Calculated properties

| Compound | Symmetry | Theory | Remark | Transverse elastic wave velocity in the polycrystal [km s⁻¹] | Debye characteristic temperature from elastic data [K] |
|---|---|---|---|---|---|
| Mn-Rh-Cd-In compound MnRh6Cd4In | #38 | PET-OMat-S (machine-learned potential) | - | 2.187 | 287.9 |
| BaPb3Ti2Nb2O12 | #107 | MACE-MPA-0 (machine-learned potential) | - | 2.639 | 365.2 |
| Mg3Te2Se | #71 | GGA-PBEsol | - | 2.747 | 314.4 |
| rubidium silver chloride (RbAg2Cl3) | #71 | GGA-PBEsol | - | 1.329 | 151.1 |
| SrPdIn3Ga | Cm | r²SCAN | - | 1.956 | 227.1 |
| Pt-Co-Ni-Al compound Pt2Co3Ni2Al7 | #10 | SevenNet-l3i5 (machine-learned potential) | - | 2.208 | 319.1 |
| Co-Ni compound Co2Ni | #141 | GGA-PBEsol | - | 3.610 | 549.0 |
| W-Pd compound WPd2 | #71 | GGA-PBEsol | - | 2.851 | 388.1 |
| Ca4Po3Te | #221 | PET-MAD-S 1.6 (machine-learned potential) | - | 2.158 | 219.4 |
| La4Y4SnGe3O2 | #38 | SevenNet-0 (machine-learned potential) | - | 1.733 | 198.0 |
| yttrium scandium silver sulfide (Y2ScAg3S6) | #157 | r²SCAN | - | 1.989 | 236.8 |
| Sc-Cu-Au-Ga compound Sc2CuAuGa2 | #26 | PET-MAD-S 1.6 (machine-learned potential) | - | 2.477 | 317.6 |
| Ni-Co-Cu-In compound Ni6CoCu2In6 | #148 | PET-OMat-S (machine-learned potential) | - | 1.996 | 264.5 |
| CdHg6SeTe4S2 | Cm | GGA-PBEsol | - | 1.378 | 147.5 |
| MoW2Ge3Si3 | #38 | PET-OMAD-S (machine-learned potential) | - | 3.869 | 526.0 |
| Fe2Pd3Pt3 | Fmmm | SevenNet-l3i5 (machine-learned potential) | not the ground state | 2.456 | 333.6 |
| Mg-Cd-Y-Ag compound Mg5CdY8Ag2 | #139 | PET-MAD-S 1.6 (machine-learned potential) | - | 2.293 | 255.4 |
| Nb12Al5SiC6 | #189 | MACE-MPA-0 (machine-learned potential) | - | 3.755 | 508.9 |
| V-Cr-Mo-In compound V6Cr2Mo3In | #71 | SevenNet-l3i5 (machine-learned potential) | - | 2.384 | 331.0 |
| BaSrGe4Sb4 | #10 | SevenNet-0 (machine-learned potential) | - | 1.278 | 136.8 |
| MgPb4S4Se | #12 | GGA-PBEsol | - | 2.040 | 232.1 |
| Al2BPAs2 | #156 | GGA-PBEsol | - | 3.579 | 444.8 |
| Zr4HfTaMo2C8 | #12 | SevenNet-0 (machine-learned potential) | - | 3.675 | 532.4 |
| Nb-V-W compound Nb2VW9 | #71 | GGA-PBEsol | - | 2.798 | 371.7 |
| Ni3PtAg2Cu2Al8 | Fmm2 | PET-OMat-S (machine-learned potential) | - | 2.398 | 331.9 |
| NbV4Fe5 | P4/mmm | r²SCAN | doubtful | 3.353 | 469.1 |
| indium titanium fluoride (In2TiF6) | #12 | GGA-PBEsol | - | 1.297 | 166.7 |
| ordered VSe0.75S0.25 | #6 | PET-OMat-S (machine-learned potential) | - | 2.959 | 391.3 |
| Cr2CoNi5 | I4/mmm | MEAM (force field) | - | 3.037 | 453.9 |
| InAlGaBP4 | #6 | SevenNet-l3i5 (machine-learned potential) | - | 2.966 | 366.1 |
| Zr2Nb2BiSb | Cmcm | PET-OMat-S (machine-learned potential) | - | 1.671 | 200.8 |
| GaAlNAs | #17 | GGA-PBEsol | - | 3.072 | 406.2 |